rhombohedral LiAuH2 (R-3m), +3% uniaxial strain along [0001] | PET-MAD-S 1.6 (machine-learned potential) | energy relative to the unstrained cell: 2.478 meV/atom | uniaxial stress, positive in tension: 2.448 GPa
hexagonal dihafnium sulfide (P6_3/mmc), -0.75% biaxial strain in the (0001) plane | PBEsol | energy relative to the unstrained cell: 1.683 meV/atom | mean in-plane stress, positive in tension: -1.727 GPa
trigonal InAuNiSn (P3m1), +1.5% biaxial strain in the (11-20) plane, other dimensions held | r2SCAN (remark: doubtful) | energy relative to the unstrained cell: 6.265 meV/atom
hexagonal ThTlInF6 (P-6), +1.5% biaxial strain in the (0001) plane | r2SCAN | energy relative to the unstrained cell: 2.290 meV/atom | mean in-plane stress, positive in tension: 1.371 GPa
SnGeS4 (I-4), +4.5% biaxial strain in the (100) plane | PBEsol | energy relative to the unstrained cell: 12.83 meV/atom | mean in-plane stress, positive in tension: 1.671 GPa
orthorhombic FeRu3Ga12 (Amm2), +2.4% biaxial strain in the (001) plane | r2SCAN | energy relative to the unstrained cell: 13.84 meV/atom | mean in-plane stress, positive in tension: 5.222 GPa
orthorhombic LaBrI2 (Cmcm), +3% biaxial strain in the (010) plane, other dimensions held | optB88-vdW | energy relative to the unstrained cell: 14.30 meV/atom | mean in-plane stress, positive in tension: 1.894 GPa
AgCuAl2Te4 (I-4), +3% biaxial strain in the (100) plane | r2SCAN+rVV10+SOC | energy relative to the unstrained cell: 9.457 meV/atom | mean in-plane stress, positive in tension: 1.721 GPa
orthorhombic Zn3Se2Te (Imm2), -3% biaxial strain in the (001) plane | r2SCAN | energy relative to the unstrained cell: 11.34 meV/atom | mean in-plane stress, positive in tension: -2.548 GPa
tetragonal ordered Mg0.5Cd0.5SiAs2 (I-4), -1.2% uniaxial strain along [110] | PET-MAD-S 1.6 (machine-learned potential) | energy relative to the unstrained cell: 0.839 meV/atom | uniaxial stress, positive in tension: -0.993 GPa
monoclinic FePtNi10 (C2/m), -2.4% uniaxial strain along [010], other dimensions held | EAM (force field) | energy relative to the unstrained cell: 4.907 meV/atom | uniaxial stress, positive in tension: -5.995 GPa
rocksaline MgMoN2, +2.25% shear strain between [0001] and [11-20] | SevenNet-0 (machine-learned potential) | energy relative to the unstrained cell: 1.436 meV/atom | shear stress: 2.062 GPa
zinc-blende cadmium telluride (F-43m), +4.5% uniaxial strain along [110], other dimensions held | Stillinger-Weber (force field) | energy relative to the unstrained cell: 14.53 meV/atom | uniaxial stress, positive in tension: 2.966 GPa
rhombohedral ordered CdS0.75Se0.125Te0.125 (R3m), +1% uniaxial strain along [0001] | r2SCAN | energy relative to the unstrained cell: 0.543 meV/atom | uniaxial stress, positive in tension: 0.656 GPa
tetragonal AgCuIn2Te4 (I-42m), +2% biaxial strain in the (001) plane | r2SCAN+D3(BJ) | energy relative to the unstrained cell: 3.767 meV/atom | mean in-plane stress, positive in tension: 0.938 GPa
beta-gallium(II) sulfide (P6_3/mmc), +1.5% uniaxial strain along [0001] | rev-vdW-DF2 | energy relative to the unstrained cell: 0.289 meV/atom | uniaxial stress, positive in tension: 0.447 GPa
trigonal ordered In0.25Al0.75Sb0.25As0.75 (P3m1), +3% biaxial strain in the (10-10) plane | r2SCAN+SOC | energy relative to the unstrained cell: 18.70 meV/atom | mean in-plane stress, positive in tension: 3.734 GPa
trigonal BaCa2P2 (P-3m1), +3% uniaxial strain along [11-20], other dimensions held | r2SCAN | energy relative to the unstrained cell: 6.267 meV/atom | uniaxial stress, positive in tension: 2.123 GPa
In3Ga3Sb2P4 (Cm), +0.8% biaxial strain in the (001) plane | PBEsol | energy relative to the unstrained cell: 1.102 meV/atom | mean in-plane stress, positive in tension: 0.867 GPa
Y2NBi (P4/nmm), +2% biaxial strain in the (110) plane | HSE06 | energy relative to the unstrained cell: 10.30 meV/atom | mean in-plane stress, positive in tension: 3.386 GPa
tetragonal LaOsSi3 (I4mm), -1% biaxial strain in the (001) plane | PET-OMat-S (machine-learned potential) | energy relative to the unstrained cell: 2.464 meV/atom | mean in-plane stress, positive in tension: -2.132 GPa
Cs2AgBiCl6 double perovskite (Fm-3m), -1.6% biaxial strain in the (001) plane | mBEEF | energy relative to the unstrained cell: 2.093 meV/atom | mean in-plane stress, positive in tension: -0.610 GPa
trigonal Li3YSc2S3Te3 (P31m), -1.6% biaxial strain in the (10-10) plane | PET-OMAD-S (machine-learned potential) | energy relative to the unstrained cell: 3.329 meV/atom | mean in-plane stress, positive in tension: -1.353 GPa
In2Al2NP3 (Amm2), -4.5% biaxial strain in the (001) plane, other dimensions held | r2SCAN | energy relative to the unstrained cell: 56.09 meV/atom | mean in-plane stress, positive in tension: -10.96 GPa